Calculations on In3Pt2 [P-3m1, no. 164] with PBE yield a volume of 20.8 Å³/atom.